DFT results

SrV2SiO8 (P-3, trigonal) by r2SCAN+SOC -> valence-band spin splitting 0.00 meV, valence-band spin-splitting strength αv 0.00 eV Å, conduction-band spin splitting 0.00 meV, spin-splitting coefficient αCB 0.00 eV Å